First-principles data

r2SCAN predicts that neutral v_S (next to 3 Hf) in a sheet of Hf2TiS4Se2 (27-atom cell, from the pure elements) has a formation energy E_f of 3.10 eV.

BLYP predicts that Sn_Al (site 1 of 2) in GaAl3As4 (space group No. 121) (1 in 15) (remark: doubtful: it includes the strain energy of another functional's geometry) has a substitutional energy of 2.51 eV.

r²SCAN+D3(BJ) gives Hf_Ti in 1T-TiSe2 (space group No. 164) (25% Hf) an a of 3.595 Å, a lattice parameter c of 6.083 Å, a mean distance between the dopant and its 6 nearest neighbours of 2.632 Å and a relative change in volume per atom of 4.196 %.

rev-vdW-DF2 gives W2S2SeTe (space group No. 8) a mean atomic volume of 20.5 A^3/atom.

MACE-MPA-0 (machine-learned potential) gives Ni5Cu2Au2 (space group No. 71) a G_VRH of 58.83 GPa, a Young's modulus E in the Hill approximation of 156.9 GPa, a highest Γ-point phonon frequency of the simulation cell of 224.9 1/cm, a mixing energy relative to Ni5Cu4 and Ni5Au4 in the I4/mmm structure of -3.318 meV/atom, a Poisson's ratio from the Hill-averaged bulk and shear moduli of 0.334 and an aggregate compressional wave velocity V_P of 4.469 km/s.

r²SCAN+rVV10 predicts that the (110) MgZnTe2 surface (space group No. 122) (20.0 Å film) has an EA of 3.18 eV.

PBEsol gives the (0001) V3C2 surface (space group No. 167) (9.1 Å film) an electronic DOS in a window of about ±0.2 eV centered on the Fermi energy of 0.899 states/eV per atom.

PBEsol predicts that As substituting for Se (5-fold site) in BaSe3 (space group Cmcm) (1 in 24) has a substitutional energy of 1.47 eV.

LDA predicts that SrCaIrGaO6 (space group No. 8) has an electronic DOS in a window of about ±0.4 eV centered on the Fermi energy of 0.538 states/eV per atom, an electron spin polarization in an energy window around E_F of -13.98 % and a largest atomic spin magnetic moment of 0.588 μ_B.

optB88-vdW predicts that Ti2V3Fe (space group No. 166) has an electronic DOS in a window of about ±0.4 eV centered on the Fermi energy of 1.101 states/eV per atom.

mTASK predicts that the (10-11) NiAl6 surface (space group No. 148) (13.8 Å film) has an electronic DOS in a window of about ±0.2 eV centered on the Fermi energy of 0.323 states/eV per atom.

PBEsol gives a (100) film of CaCuAl (about 14 Å thick (on the ordered crystal's own axes), with Ag for the outermost Cu) a mean NN distance of 2.661 Å, a separation of the outermost nuclei along the surface normal of 13.66 Å and a nearest-neighbor distance between a substituted site and the rest of the film of 2.527 Å.

PBEsol gives Zr3Rh2PdIn3 (space group No. 189) a bulk modulus of 146 GPa.

MS-PBEl gives Mg_Ru in RuB (space group No. 187) (1 in 18) (remark: doubtful: it includes the strain energy of another functional's geometry) a substitutional energy of 2.66 eV.

PBEsol gives neutral v_Ru in RuRh3Al4 (space group No. 47) (32-atom cell, from the pure elements) a formation energy E_f of 2.01 eV.

HSE06 predicts that a neutral Te vacancy (site 8 of 10) in Nb3Te5 (space group P1) (32-atom cell, Te-rich) (remark: doubtful: it includes the strain energy of another functional's geometry) has a formation energy E_f of 3.84 eV.